First-principles data

[PBE] α-GeTe in R3m, -0.8% biaxial strain in the (0001) plane: energy relative to the unstrained cell = 1.154 meV/atom, mean in-plane stress, positive in tension = -0.733 GPa
[AM05] Ba8NBi4F in C2/m, [001] axis strained uniaxially by -0.5%: energy relative to the unstrained cell = 0.166 meV/atom, uniaxial stress, positive in tension = -0.288 GPa
[PET-OMat-S (machine-learned potential)] AlTaO4 in Cmc2_1, [001] axis strained uniaxially by -1.5%: energy relative to the unstrained cell = 0.852 meV/atom, uniaxial stress, positive in tension = -1.637 GPa
[PBE] Hf3ZrN4 in C2/m, -3% biaxial strain in the (010) plane (remark: doubtful): energy relative to the unstrained cell = 35.98 meV/atom